First-principles data

| compound | symmetry | case | theory | remark | result |
|---|---|---|---|---|---|
| MnCoFe$_{6}$Ni$_{16}$ | Cmmm | - | PBEsol | - | formation energy from the elements 0.0 eV atom⁻¹ |
| HfZrMo | - | (100)-cut slab, roughly 8 Å in thickness, outermost Zr sites occupied by Nb | LDA | - | work function Φ 3.3 eV |
| RaSrBr$_{4}$ | R-3m | Na$_{Sr}$ defect, 1 out of 4 | HSE06 | doubtful: it includes the strain energy of another functional's geometry | substitution energy E$_{sub}$ 5.1 eV |
| LaCu$_{7}$O$_{12}$ | Im-3 | Pt$_{Cu}$ defect (6-fold site), 1 out of 14 | PBEsol | - | DOS near E$_{F}$ (about ±0.4 eV) 0.497 states/eV per atom |
| TiAuIn$_{2}$ | P4/mmm | - | LDA | - | DOS near E$_{F}$ (about ±0.4 eV) 0.568 states/eV per atom |
| MnRhP | P-62m | Cl$_{P}$ defect (next to 3 Mn and 6 Rh), 1 out of 9 | HSE06 | - | DOS near E$_{F}$ (about ±0.4 eV) 0.311 states/eV per atom; degree of spin polarisation around E$_{F}$ 20.01 %; total spin moment per cell 35.96 μ_B; largest on-site spin moment 4.239 μ_B |
| CaPd$_{2}$GeSi | P4/nmm | Ge$_{Pd}^{0}$ defect (4-fold site), 40 atoms/cell | SG4 | - | DOS near E$_{F}$ (about ±0.4 eV) 0.438 states/eV per atom |
| TiPt | Pnma | (100) surface, 10.1 Å film | PBEsol | - | work function Φ 4.0 eV |
| Rb$_{3}$LuF$_{6}$ | C2/m | (010) slab, film thickness 9.9 Å | PBEsol | - | E$_{vac}$ − E$_{CBM}$ 1.9 eV |
| SnTaNbO$_{6}$ | Cm | V$_{O}^{0}$ defect (site 6 of 6), vs. pure elements, 27 atoms/cell | HSE06 | - | formation energy E$_{f}$ 5.0 eV |
| FeTaNbS$_{6}$ | P1 | - | PET-OMat-S+D3(BJ) (machine-learned potential) | - | bulk modulus B$_{0}$ 58 GPa |
| Zr$_{5}$Te$_{6}$ | P-3m1 | K$_{Zr}$ defect (site 1 of 4), 1 out of 15 | GAM | doubtful: it includes the strain energy of another functional's geometry | substitution energy E$_{sub}$ 2.3 eV |
| ThSi2-type yttrium disilicide | - | (110) slab, film thickness 13.8 Å | r²SCAN+SOC | - | surface energy per unit area 0.8 J/m² |
| PtPd$_{8}$Zn$_{2}$ | C2/m | - | r²SCAN | - | length of lattice vector a 14.02 Å; unit-cell edge length b 3.917 Å; c 6.105 Å; D$_{calc}$ 12.08 g/cm^3; avg. NN distance r$_{NN}$ 2.712 Å; β (conventional cell) 105.2 ° |
| MgMoO4 | Cmcm | neutral Mo vacancy, 36-atom cell, from the pure elements | r²SCAN | - | formation energy E$_{f}$ 12.3 eV |
| Li$_{3}$Al$_{2}$GaS$_{6}$ | Cm | - | r²SCAN | - | θ$_{D}$ from elastic constants 351.0 K |
| Ca3NbN3 | Cmcm | C substituting for N (6-fold site), 1 in 12 | GAM | - | calculated highest occupied to lowest unoccupied eigenvalue gap 0.000 eV |
| NbRh3 | Pm-3m | - | r²SCAN | - | DOS near E$_{F}$ (about ±0.4 eV) 0.585 states/eV per atom |
| InAl$_{4}$P$_{4}$Sb | R3m | In$_{Al}^{0}$ defect (site 4 of 4), vs. pure elements, 40 atoms/cell | r²SCAN+D3(BJ)-ATM | - | formation energy E$_{f}$ 0.6 eV |
| Sr$_{2}$CdO$_{3}$ | Immm | - | r²SCAN | - | CBM effective mass 0.34 m_0 |
| CaRhBi | Pnma | (010) slab, film thickness 7.0 Å | rev-vdW-DF2 | doubtful: it includes the strain energy of another functional's geometry | surface energy per unit area 1.0 J/m² |
| Ti5Te4 | I4/m | Mn substituting for Ti (12-fold site), 20% Mn | PBEsol+DMFT | - | maximum long-time d-shell magnetic moment in the paramagnetic phase 2.311 μ_B; largest instantaneous d-shell magnetic moment 2.800 μ_B |
| Cs$_{2}$NaVO$_{4}$ | P2$_{1}$/m | (010) slab, film thickness 9.2 Å | vdW-DF-cx | - | E$_{vac}$ − E$_{CBM}$ 1.2 eV |
| Cd6Se5Te | Pm | As substituting for Se (site 3 of 5), 1 in 10 | r²SCAN+D4 | - | calculated highest occupied to lowest unoccupied eigenvalue gap 0.000 eV |